orthorhombic W₂MoO₉ (space group Cmmm); PBEsol; E_form -2.11 eV per atom
trigonal HfSiC₂ (space group P3m1); WC (remark: doubtful: it includes the strain energy of another functional's geometry); E_form -0.15 eV per atom
TaCrCN (space group P3m1); SevenNet-0 (machine-learned potential); E_form -0.37 eV per atom
ErS (space group F-43m); PET-OMat-S (machine-learned potential); E_form -1.53 eV per atom
CoCu (space group P63/mmc); PBE; E_form 0.14 eV per atom
monoclinic LiNbO₃ (lithium niobate) (space group C2/m); RPBE (remark: doubtful: it includes the strain energy of another functional's geometry); E_form -2.44 eV per atom; vs expt.: LiNbO3 (hexagonal, R3c): formation enthalpy -1365.2 kJ/mol (298 K)
Nb5Ge3 (space group I4/mcm); PET-OMAD-S (machine-learned potential); E_form -0.55 eV per atom
Pb2ZrTiO6 (space group I4mm); revPBE (remark: doubtful: it includes the strain energy of another functional's geometry); E_form -2.20 eV per atom